We ran rev-vdW-DF2 on the reaction Ir(CH3NC(CH3)NCH2)* → Ir* + CH3NC(CH3)NCH2* on Ir(111) (remark: this method missed its lab check) and found that its activation energy from the adsorbed reactant is 0.87 eV.